DFT results

hydroxylated monoclinic HfO2(-111) with 2.3 terminal OH, 2.3 bridging OH and 2.3 H2O per nm², with HfCl4 adsorbed, non-dissociative adsorption, θ = 0.76 nm⁻² | r2SCAN+rVV10 (remark: a bond of the surface opens) | closest bonding distance of adsorbate Cl to surface Hf 2.69 Å | closest bonding distance of adsorbate Hf to surface O 2.11 Å | shortest H···Cl hydrogen-bond distance (surface O-H donor) 2.12 Å | largest change in d(Hf–Cl) from the free to the adsorbed molecule 0.217 Å